Simulation summary

Crystal  Space group  Case  Theory  Remark  Result
Pr3SmPd2Sn2O14  Pmm2  neutral point defect V_O  r2SCAN meta-GGA  4f moments left out  change of the net moment by a vacancy 0.00 μB
CaHf3O7  R-3m  (0001) surface  r2SCAN meta-GGA  -  surface energy 0.81 J/m2
NaCdInI3Br  Pnma  -  HSE06 hybrid DFT  -  calculated band gap 2.69 eV
Yb6Nb13C18  R-3  point defect H_i  DFT-LDA  -  binding energy of one added H atom 1.65 eV; volume that one added H atom takes up 0.4 Å³; change of the cell's net moment with one H atom added 0.00 μB
LiYGeSe4  Pnma  -  HSE06 hybrid DFT  -  calculated least direct gap 2.02 eV; calculated band gap with spin-orbit coupling 1.88 eV
Ti5Si3C(10-11)  P6_3/mcm  -  r2SCAN meta-GGA  -  surface energy 2.29 J/m2
BiOsSe(100)  P2_1/c  -  r2SCAN meta-GGA  -  surface energy 1.08 J/m2
K3CuSnSi3  Pmn2_1  -  HSE06 hybrid DFT  -  calculated band gap 1.48 eV
Be3Ga2Hf3O12  Ia-3d  -  r2SCAN meta-GGA  -  net moment 0.00 μB/atom
Cs2HfSe3  Cmcm  -  r2SCAN+rVV10  -  calculated band gap 1.89 eV
TlGa12As13  R3  -  r2SCAN meta-GGA  without LO-TO splitting  top optical phonon 266 cm-1
LaIr2B2  Fddd  (111) surface  RPBE  -  adsorption energy of C by RPBE 2.22 eV
Cu16PdIn8Al8S31  P1  -  r2SCANh  -  net moment 0.00 μB/atom
Ag2In2HfTiS8  P222_1  -  r2SCAN+rVV10  -  energy of formation -1.02 eV/atom
CsKBaO2  P2_12_12_1  -  HSE06+D3  -  calculated band gap 2.89 eV
WSiS4(010)  Pca2_1  against: water  HSE06, as a correction to r2SCAN+rVV10  -  ionisation energy by HSE06 6.02 eV; electron affinity by HSE06 3.57 eV
Zr3C2N  P4/nmm  -  r2SCAN meta-GGA  -  energy of formation -1.34 eV/atom
ScHf8Zr12Nb6N27  Fm-3m  -  r2SCAN meta-GGA  -  volume 11.6 Å³/atom
CaV2O4  Fddd  -  r2SCAN+U  -  energy of a vacancy of O in a face 5.39 eV
rutile GeO2(110)  -  -  r2SCAN meta-GGA  -  ionization energy 8.27 eV
Hf2Nb5C5  P-1  -  r2SCAN meta-GGA  -  volume 13.3 Å³/atom
Ti2BN  R-3m  -  r2SCAN meta-GGA  -  net moment 0.00 μB/atom
Cs2Zn2ZrSe4S  C2/m  -  r2SCAN meta-GGA  -  bulk modulus 28 GPa
HfSn3F12  P-1  -  r2SCAN meta-GGA  -  energy of formation -3.01 eV/atom